Task: estimate the a photodiode's simulation (drift-diffusion, with HSE06's gap and AMSET on r²SCAN's bands) result for ordered In0.75Al0.25P (I-42m) (wavelength: 470, thickness: 500, diameter: 20, bias: 1.2, gap: HSE06, bands: semilocal).
Answer: quantum efficiency at 470 nm 93 %